Calculated properties

compound; space group; case; theory; remark; result
Ba6 Nb4 O18 Sn1(10-17) surface; No. 166; top layer BaO, then O, BaO, BaO and Ba, from the bulk band edges; HSE; -; conduction band minimum below the vacuum level 0.53 eV
sapphire (Al2O3); -; Ti_Al-C_Al associate; HSE; C_Al–Ti_Al(-1) has rearranged away from the named sites; μ_spin(q = -1) 1 Bohr magnetons
orthorhombic BaSi2; Pnma; (010) surface, ending in Si over Ba2Si2, from the bulk band edges; HSE; -; ionisation energy 4.10 eV
Sc3C4; P4/mnc; C and Sc on each other's sites, charge: 0; r²SCAN; ends as another defect, in which an exchanged atom lies far from the site that it was given; energy required to interchange two atoms on nearby lattice sites 6.23 eV
zinc-blende ZnTe; -; W_i, growth conditions giving the lowest defect formation energy; r2SCAN+rVV10 with HSE06 band edges; -; defect formation energy E^f for a mid-gap Fermi level 5.54 eV
Sn3 Zr5; No. 193; Vac_Sn^{0}, Sn-rich; r²SCAN; -; formation energy before geometry optimization 4.26 eV
F11 La1 Zr2(100) surface; No. 72; top layer 2 F, then ZrF; r²SCAN; -; "energy of occupied surface states above the valence band maximum 0.48 eV; direction-averaged surface stress (tensile positive) 0.1 N/m"
B4 Cr1 Ho1(010) surface; No. 55; top layer 2 B, then Ho; r²SCAN; -; direction-averaged surface stress (tensile positive) 0.2 N/m
monoclinic Ga2O3; -; S_O-Al_Ga associate; HSE; "Al_Ga–S_O(+6) can rearrange into a lower defect; Al_Ga–S_O(+6) may not be converged; the host may rearrange around Al_Ga–S_O(+6); S_O(+4) may not be converged; the host may rearrange around S_O(+4)"; E_bind (positive = bound) for Al_Ga^{0} + S_O^{+4} + 2 h⁺ → (Al_Ga–S_O)^{+6} 0.54 eV
YPS4; I41/acd; Cr on Y's site, site 8a at 0 0.25 0.38, in the growth that favours it most; r2SCAN with HSE06 band edges; further charges may be stable; defect formation energy E^f for a mid-gap Fermi level 1.54 eV
Cu0.254Ag0.746; No. 225; random solid solution; r²SCAN; -; "average NN distance d(Cu–Cu) 2.73 angstrom; mean first-shell distance R for Cu–Ag pairs 2.80 angstrom; average NN distance d(Ag–Ag) 2.85 angstrom"
Ba2LaNbO6; C2/m; (111) surface, ending in O over O and O; r²SCAN; -; specific surface energy 0.84 J/m²
TaRuSb; F-43m; (111) surface, ending in Sb over Ru, from the bulk band edges; HSE; -; ionisation energy 5.12 eV
half-Heusler YAuSn(311) surface; -; top layer a half layer of Au, then Y, from the bulk band edges; r²SCAN; -; conduction band minimum below the vacuum level 2.86 eV
Cu2CdGeTe3S; Cm; Cu vacancy; r2SCAN+rVV10 with HSE06 band edges; -; "ε(0/-1) − Ev 0.03 eV; Ec − ε(0/-1) 0.73 eV"
O2 Te1; No. 43; O_i, growth conditions giving the lowest defect formation energy; r2SCAN with HSE06 band edges; further charges may be stable; defect formation energy E^f for a mid-gap Fermi level 1.99 eV
As2 Sc3(100) surface; No. 62; top layer Sc, then As and Sc; r²SCAN; -; work function Φ 3.14 eV
alpha-quartz GeO2; P3121; S on O's site; HSE; "the host may rearrange around S_O(+2); shallow levels aren't counted"; most positive stable net charge 2 e
rhombohedral SmOF; -; O_F; DD-RSH-CAM; 4f levels left out; "ε(+1/0) − Ev 0.46 eV; Ec − ε(+1/0) 7.54 eV; ε(0/-1) − Ev 2.45 eV; Ec − ε(0/-1) 5.54 eV"
O6 Sb1 Sr2 Y1(01-12) surface; No. 148; top layer O, then 2 Sr, from the bulk band edges; r²SCAN; -; conduction band minimum below the vacuum level -0.12 eV
Cu3 Ru1 Y4; No. 123; Vac_Ru^{0}, Ru-rich; r²SCAN; -; formation enthalpy 1.15 eV
B2 Ba1 Se6; No. 64; H_i, growth conditions giving the lowest defect formation energy; r2SCAN with HSE06 band edges; -; "defect formation energy at the valence band maximum (q = +1) 0.67 eV; defect formation energy at the valence band maximum (q = -1) 2.26 eV"
Ba3 Mn2 O8; No. 166; Vac_Ba^{0}, 6c position, (x, y, z) = (0, 0, 0.21), barium-rich environment; r2SCAN+U; -; change in net magnetic moment 0.1 Bohr magnetons
S12 Sn5 Ti3(100) surface; No. 6; top layer Sn, then S, S, Ti (out of TiS) and S and, on the other side, top layer Sn, then S (out of TiS), S, Ti and S; r2SCAN+rVV10; -; "mean specific surface energy 0.38 J/m²; half the trace of the mean surface stress tensor (tensile positive) 0.3 N/m"